Ba2CaO3 in P-3m1 | SevenNet-0+D3(BJ) (machine-learned potential) | elastic stiffness coefficient c44 40.35 GPa | Poisson's ratio (Hill) 0.289 | polycrystalline longitudinal elastic wave velocity vl 4.720 km s⁻¹ | polycrystalline shear wave velocity 2.570 km s⁻¹ | ΘD (elastic) 321.9 K
Sc2CuAgO4 in C2/m, at 1.5 GPa | HSE06 hybrid DFT | calculated Eg^dir 3.812 eV
Nb6MgPd3 in Amm2 | r2SCAN+SOC | mean atomic volume 17 Å³/atom
Cs2US4 in I4/mmm | r2SCAN+D4 (remark: doubtful) | low-frequency dielectric constant 18
YSc2InN in P4/mmm | MACE-MPA-0 (machine-learned potential) | lowest Γ-point phonon frequency excluding acoustic modes (imaginary reported as negative) 95.10 1/cm
MgErCu2 in Fm-3m | GGA-PBEsol (remark: not the ground state; doubtful) | ΔHf -0.1 eV atom⁻¹
GaAlAs2 in C2/m | SG4 (remark: doubtful: the gap is so narrow that the bands may be crossed or inverted) | calculated band gap 0.1 eV
CdHgZn2S4 in Pm | CAM-B3LYP | calculated Eg^dir 4.708 eV
TiMo2TaSi4 in Pmm2, +2.4% biaxial strain in the (100) plane, other dimensions held | DFT-LDA (remark: doubtful) | N(E) within ~0.2 eV of EF 0.479 states/eV per atom
CrMn2Ni in Fm-3m | r2SCAN meta-GGA (remark: doubtful) | ΔHf 0.4 eV atom⁻¹
RaMoF6 in R-3m, -2% biaxial strain in the (11-20) plane | mBEEF | magnetic moment 0.2 μB/atom
SbGa5N5As in P3m1 | HSE06 hybrid DFT | N(E) within ~0.4 eV of EF 0.062 states/eV per atom